Within PBEsol on HSE06 geometries, the Va(Ga)–N(P) pair in zincblende gallium monophosphide (No. 216) (charge -1, spin 1, about C3v symmetry, nucleus: P with 4 Ga at 2.36 to 2.37 Å, 3.92 Å from the atom with the most spin, mean of 3 alike) (remark: the isotropic part lacks core polarization; in a test radical the isotropic part was over 25% off the all-electron value) is found to have an isotropic ³¹P hyperfine coupling a of 10.9 MHz and an axial ³¹P hyperfine coupling b (A∥ = a + 2b) of 6.82 MHz.